With r²SCAN with spin-orbit coupling, ΔSCF scaled to measurement, we obtain for Na2ZrO3 (C2/m, monoclinic) an E_abs(Bi³⁺, A band) of 3.88 eV.
Calculations on Rb2ZrO3 (Cmcm) (ion: Bi3+) with r²SCAN with spin-orbit coupling, ΔSCF scaled to measurement yield an E_abs(Bi³⁺, A band) of 3.16 eV and an Eem(Bi³⁺) of 1.82 eV.